Simulation summary

Compound, System, Functional, Remark, Quadrupole interaction constant C_Q of the ⁷¹Ga nucleus [MHz]
non-crystalline In-Ga oxide of metal composition In:Ga = 1:2, "Ga atom (bonded to 4 O; 3.66 Å from the defect) at an O vacancy with one H 3.4 Å away (charge +1; as H on metal; the missing O was bonded to 1 In and 3 Ga; the metals nearest to the vacant site are Ga at 1.8 Å, Ga at 2.0 Å, Ga at 2.2 Å, In at 2.7 Å and Ga at 3.3 Å)", HSE06 on r2SCAN geometries, such values missed their lab check; a learned potential made the glass, 17.4